First-principles data

rev-vdW-DF2 gives LaCu2Zn3 in P6/mmm an electronic DOS in a window of about ±0.2 eV centered on the Fermi energy of 0.495 states/eV per atom.
GW (G₀W₀@r2SCAN) predicts that 27R-silicon carbide in R3m, rhombohedral has a theoretical minimum direct band gap of 4.181 eV. Experimentally, SiC (3C, F-43m) has a smallest direct gap of 6.0 eV (298 K).
r²SCAN gives CsCaLaBr6 in P312, trigonal an atomic volume of 44 Å³ per atom.
PET-OMAD-S (machine-learned potential) predicts that scandium tantalate (ScTaO4) in C2/c, monoclinic has an orientation-averaged phonon thermal conductivity at 300 K of 3.571 W m⁻¹ K⁻¹ and a mean phonon thermal conductivity κ_ph at 300 K, excluding phonon-isotope scattering of 3.572 W m⁻¹ K⁻¹.